Crystal & Theory & P-Br distance (centre to ligand) [Å] & Intrinsic atomic orbital charge on the central P [e] & Bader charge on the central P [e] \\
\hline
gaseous PBr3 & PBE0-D3(BJ) & 2.221 & 0.50 & 1.01 \\